Computed values

We ran SCAN+rVV10 on Ba2Li3Ge in No. 166 (remark: doubtful: it relaxed to a cell whose proportions differ from the given one's by over 8%) and found that its volume is 28.7 Å³/atom.

We ran HSE06 on BaIrNiAu in No. 160 (fixed BaIrNiCu cell) and found that its density of states within about 0.2 eV of the Fermi level is 0.303 states/eV per atom and its mean Fermi velocity is 5.776 10⁵ m/s.